{"compound": "intermetallic Ba2AuIn3Al4", "space_group": "P-4m2, tetragonal", "system": "neutral N at an interstitial site, 30-atom cell, from the pure elements", "method": "GAM", "remark": "doubtful: it includes the strain energy of another functional's geometry", "E_form [eV]": 0.69}
{"compound": "L1₁-ordered CuPt", "system": "Mo at the Cu position, 1 in 16", "method": "DFT-PBEsol", "substitutional energy [eV]": 0.59}
{"compound": "intermetallic Hf6Zr2Mn", "space_group": "P-62m, hexagonal", "method": "DFT-PBEsol", "density of states within about 0.4 eV of the Fermi energy [states/eV per atom]": 1.137}
{"compound": "h-gallium monotelluride", "system": "Pd at the Ga position, 1 in 16", "method": "rVV10", "substitutional energy [eV]": 0.94}
{"compound": "intermetallic PtAg3", "space_group": "Pm-3m, cubic", "system": "Fe at the Pt position, 1 in 8", "method": "HSEsol", "net μ_spin per cell [Bohr magnetons]": 3.373, "highest spin moment of any atom [Bohr magnetons]": 3.607}
{"compound": "Al8C2S5O3", "space_group": "P1, triclinic", "method": "MACE-MPA-0 (machine-learned potential)", "compression modulus [GPa]": 82}
{"compound": "intermetallic Zr3Au3Cu2", "space_group": "P-62m, hexagonal", "system": "Hf at the Zr position, 1 in 9", "method": "rev-vdW-DF2", "density of states within about 0.4 eV of the Fermi energy [states/eV per atom]": 0.889}
{"compound": "bismuth indium telluride (BiIn3Te6)", "space_group": "P21/m, monoclinic", "system": "isolated sheet, 2 layers", "method": "HSE06+D3(BJ)", "electron affinity χ [eV]": 4.33}
{"compound": "molybdenum ruthenium cobalt silicide (MoRuCoSi3)", "space_group": "R3m, rhombohedral", "system": "Mn at the Mo position (4-fold site), 1 in 6", "method": "DFT-PBEsol", "density of states within about 0.4 eV of the Fermi energy [states/eV per atom]": 0.379}
{"compound": "tetragonal barium tungsten oxide", "system": "Mn at the W position, 1 in 4", "method": "DFT-r2SCAN", "net μ_spin per cell [Bohr magnetons]": 1, "highest spin moment of any atom [Bohr magnetons]": 0.810}
{"compound": "(1 1 0)-oriented intermetallic TiTaMoAl surface", "space_group": "P4mm, tetragonal", "system": "4.6 Å film", "method": "DFT-r2SCAN", "density of states within about 0.2 eV of the Fermi energy [states/eV per atom]": 1.026}
{"compound": "intermetallic Sr3PdGa3", "space_group": "P-1, triclinic", "method": "DFT-PBEsol", "density of states within about 0.4 eV of the Fermi energy [states/eV per atom]": 0.723}